Calculated properties

compound, symmetry, case, theory, electron band mass [mₑ]
CdMg3Zn4Se8, P3m1, -, r²SCAN, 0.16
Al₇N₂P₅, No. 119, on the lattice of Ga7N2P5, SG4, 0.22
AgBr₂H, No. 140, -, GGA-PBEsol, 0.19
F₃P, No. 40, "+1.5% biaxial strain in the (100) plane, other dimensions held", rev-vdW-DF2, 2.09